At the r2SCAN+rVV10 level, CaMg₄Se₅ in #87 shows a density ρ of 4.12 g/cc, a ΔE vs. competing phases of 23 meV atom⁻¹ and a cohesive energy of 3.92 eV/atom. According to r2SCAN+rVV10, Pd2SbTe2 in P63/mmc has a cell volume per atom of 23 Å³ per atom. According to r2SCAN, Rh₂SbSc in #139 has an E_form of -0.9 eV/atom. According to r2SCAN, Al₃CoScZr in #164 has a cell volume per atom of 17 Å³ per atom. At the r2SCANh level, Ca2BeSb2 in I-42d shows a theoretical E_g^dir of 1.29 eV, a theoretical band gap including spin-orbit coupling of 0.71 eV, a density ρ of 4.24 g/cc and a ΔE vs. competing phases of -18 meV atom⁻¹. At the HSE06 level, AgCuSiTe₄Zn in #82 shows a cell volume per atom of 29 Å³ per atom. At the r2SCAN level, RbTaCO in P4/nmm shows a density ρ of 6.95 g/cc, a ΔE vs. competing phases of 86 meV atom⁻¹, a cohesive energy of 6.17 eV/atom and an electronic DOS g(E_F) of 0.09 per eV per atom. At the r2SCAN+rVV10 level, cristobalite-like GeSe₂ in #122 shows an E_form of -0.3 eV/atom. In experiments on GeSe2 (phase not stated), the formation enthalpy is -90 kJ/mol (298 K). At the HSEsol level, Cu₁₆OSe₂₄Sn₈Te₇Zn₈ in #8 shows a theoretical bandgap energy of 0.4 eV. At the r2SCAN+rVV10 level, Ge₅Sc₆Se₁₈ in #164 (remark: the magnetic order is undecided) shows a maximum atomic magnetic moment μ_max of 0.06 Bohr magnetons, a volume magnetization μ_0M of 0.02 T, a magnitude of the spin polarization at the Fermi level of 23 % and a ferromagnetic stabilization energy relative to the lowest competing magnetic order of 1 meV per magnetic atom. At the r2SCAN+D4 level, BNORa in #161 shows a density ρ of 6.73 g/cc and a ΔE vs. competing phases of 1 meV atom⁻¹. At the r2SCAN+rVV10 level, As₃Sb₃Se₆Te₂W₄ in #143 shows an E_form of -0.3 eV/atom. According to r2SCAN, Cd₂SeTe in #160 has a modulus of elasticity in shear of 15 GPa and a modulus of elasticity of 39 GPa. According to r2SCAN, AsB₅N₄Zr₈ in #166 (remark: the magnetic order is undecided) has a maximum atomic magnetic moment μ_max of 0.05 Bohr magnetons, a volume magnetization μ_0M of 0.01 T and a magnitude of the spin polarization at the Fermi level of 3 %. According to r2SCAN+rVV10, S₄Sc₂Sr in #62 has a modulus of elasticity in shear of 44 GPa and a modulus of elasticity of 112 GPa. According to HSE06, LaScSe₃ in #62 has a theoretical bandgap energy of 2.2 eV. At the r2SCAN level, Ga₂NiRu in #123 shows a density ρ of 9.73 g/cc, a ΔE vs. competing phases of 10 meV atom⁻¹, a cohesive energy of 4.55 eV/atom and an electronic DOS g(E_F) of 0.34 per eV per atom. According to r2SCAN+rVV10, As₂Be₄O in #122 has a net spin moment of 0.0 μ_B/atom. According to r2SCAN, H in an interstitial position in C₂NbTa in #141 has a binding energy of an extra hydrogen atom to the host lattice of -1.89 eV, a V(host + one H atom) − V(host) of 3.5 Å^3 and a change in total magnetization of the cell upon insertion of one H atom of 0.00 Bohr magnetons. According to r2SCAN, Hf₃O₈Sn in #3 has a cell volume per atom of 12 Å³ per atom. At the r2SCAN level, SrRh3O6 in P21/m (remark: the magnetic order is undecided) shows a net spin moment of 0.0 μ_B/atom. At the r2SCAN level, NiHf7O16 in C2/c shows an E_form of -3.4 eV/atom. According to HSE06, Sc4Sn3O12 in P-1 has a theoretical E_g^dir of 4.51 eV. According to r2SCAN, Al₁₀Ca₂Ga₄O₃₂Sr₁₀Te in #82 has a density ρ of 3.76 g/cc, a ΔE vs. competing phases of 19 meV atom⁻¹ and a cohesive energy of 5.80 eV/atom. According to r2SCAN, Br₂CdI₂InNa in #62 has a modulus of elasticity in shear of 8 GPa and a modulus of elasticity of 21 GPa. At the HSE06 level, Cu2ThTi2O7 in Cmcm shows a cell volume per atom of 12 Å³ per atom. At the r2SCAN level, MnMoP in #189 shows an E_form of -0.5 eV/atom. According to r2SCAN, Be₄SSe₃ in #31 has a bulk modulus K of 83 GPa. At the r2SCAN level, Nb11WB12 in Pm shows a density ρ of 8.16 g/cc, a ΔE vs. competing phases of 1 meV atom⁻¹, a cohesive energy of 7.17 eV/atom and an electronic DOS g(E_F) of 0.23 per eV per atom. At the r2SCAN level, Li2CuPO4 in Pmn21 shows a bulk modulus K of 89 GPa. According to r2SCAN, CN₃Zr₄ in #221 has a density ρ of 7.07 g/cc, a ΔE vs. competing phases of 5 meV atom⁻¹, a cohesive energy of 7.33 eV/atom and an electronic DOS g(E_F) of 0.29 per eV per atom. According to r2SCAN, IrY₈ in #164 has an E_form of -0.1 eV/atom.